| Crystal | Space group | Case | Theory | Remark | Result |
|---|---|---|---|---|---|
| (100)-oriented MoHfSi surface | Pnma, no. 62 | 10.4 Å slab | WC | - | density of states within about 0.2 eV of the Fermi level 0.646 states/eV per atom |
| ZrTa2Si6 | C222 | (001) surface, 20.1 Å film | DFT (r2SCAN) | - | density of states within about 0.2 eV of the Fermi level 0.347 states/eV per atom |
| (010)-oriented VTiSi<sub>4</sub> surface | Amm2, no. 38 | 5.2 Å slab | DFT (PBE) | - | density of states within about 0.2 eV of the Fermi level 0.769 states/eV per atom |
| NiFe | P-6m2 | (11-20) surface, 6.3 Å film | DFT (PBE) | - | density of states within about 0.2 eV of the Fermi level 1.048 states/eV per atom; spin polarisation near the Fermi level -71.11 %; largest spin moment on one atom 2.993 μB |
| (11-20)-oriented VTi<sub>2</sub>CN<sub>2</sub> surface | P3m1, no. 156 | 7.4 Å slab | DFT (LDA) | - | density of states within about 0.2 eV of the Fermi level 0.509 states/eV per atom |
| InAg<sub>3</sub> | - | (10-10)-oriented film, thickness ~8 Å, Au replacing the outermost In atoms | WC | doubtful | density of states within about 0.2 eV of the Fermi level 0.320 states/eV per atom |
| SnZrSe<sub>4</sub> | P2/m, no. 10 | - | PBE+D3(BJ) | - | density of states within about 0.2 eV of the Fermi level 0.233 states/eV per atom |
| TiN | - | (110) film, about 8 Å thick, with Zr for the outermost Ti | DFT (PBE) | - | density of states within about 0.2 eV of the Fermi level 0.558 states/eV per atom |
| (11-20)-oriented Al<sub>2</sub>NP surface | R-3m, no. 166 | 9.4 Å slab | DFT (PBEsol) | - | density of states within about 0.2 eV of the Fermi level 0.128 states/eV per atom |
| HfSeTe | P3m1, no. 156 | - | LDA (VWN) | - | density of states within about 0.2 eV of the Fermi level 0.244 states/eV per atom; mean Fermi velocity 4.244 10⁵ m/s |
| CoAl2 | I4/mmm | (001) surface, 16.6 Å film | DFT (r2SCAN) | - | density of states within about 0.2 eV of the Fermi level 0.643 states/eV per atom |
| monoclinic NbWN₂Cl₂ | Cm, No. 8 | 2D sheet, 1 layer | DFT (LDA) | - | density of states within about 0.2 eV of the Fermi level 0.287 states/eV per atom |